formula	symmetry	method	net magnetic moment [μB/atom]
MnFe2P	Fm-3m	r2SCAN meta-GGA	0.00